We ran PBEsol on AlTiSi [Pm, #6] and found that its volumetric mass density is 3.860 g/cm3, its ⟨d_NN⟩ is 2.591 Å, its average distance between Si and its 8 nearest neighbours is 2.657 Å and its average distance between Al and its 8 nearest neighbours is 2.669 Å.